Calculated properties

[HSE06] La-In-Al compound La3In2Al [P-3m1, #164]: average volume per atom = 29.8 Å3/atom
[MACE-MPA-0 (machine-learned potential)] LaY2NC2 [P-3m1]: B0 = 104 GPa
[LDA] K3Ag3P2 [R-3m]: average volume per atom = 24.3 Å3/atom
[r2SCAN] Li2CdSiTe4 [I-42m, #121] (remark: without LO-TO splitting): highest phonon wavenumber at q = 0 (without LO–TO splitting) = 376 cm-1
[r2SCAN] BeZnTeS [Cm, #8]: average distance from S to its 4 nearest neighbors = 2.255 angstrom, average distance from Te to its 4 nearest neighbors = 2.537 angstrom
[r2SCAN] lithium lanthanum bismuth sulfide (Li2LaBiS4) [P2/m, #10]: ρ = 4.545 g/cm³, average nearest-neighbor distance ⟨dNN⟩ = 2.786 angstrom, cell parameter a = 6.691 angstrom, b = 4.065 angstrom, lattice parameter c = 7.025 angstrom, conventional unit cell angle β = 110.5 degrees
[r2SCAN] Zn2SnSiSb2P2 [P1, #1]: E_f = -0.16 eV/atom
[PBEsol] Ti2SiGeTe2 [P-4m2, #115]: electronic DOS in a window of about ±0.4 eV centered on the Fermi energy = 0.336 states/eV per atom, maximum phonon frequency at Γ (simulation cell) = 341.7 cm-1, excess enthalpy over a mechanical mixture of P4/nmm TiGeTe and P4/nmm TiSiTe = 7.953 meV/atom
[rVV10] PtAgC4N4 [Cmcm] (remark: without LO-TO splitting): highest phonon wavenumber at q = 0 (without LO–TO splitting) = 2196 cm-1
[WC] iron carbodiimide [R-3m, #166], lattice parameters set to MnCN2 values: magnetization M = 0.00 μ_B/atom
[HSE06] La2BiO2 [I4/mmm], -1.6% biaxial strain in the (001) plane: computed band gap = 0.00 eV
[mBJ] HgMgZnS2Se [Pm]: computed band gap = 1.47 eV
[PET-OMat-S (machine-learned potential)] lanthanum cobalt germanide (La2Co3Ge) [R-3m, #166], lattice parameters set to La2Rh3Ge values (remark: without LO-TO splitting): highest phonon wavenumber at q = 0 (without LO–TO splitting) = 164 cm-1
[HSE06] MnHgSeTe [P3m1, #156] (remark: not the ground state): average volume per atom = 30.9 Å3/atom
[PBEsol] K2Li4BiSb [Pmm2]: E_f = -0.54 eV/atom
[PET-OMat-S (machine-learned potential)] Mg-Zr-Rh-Cu compound MgZrRhCu [F-43m, #216]: lowest Γ-point phonon frequency excluding acoustic modes (imaginary reported as negative) = 103.6 cm-1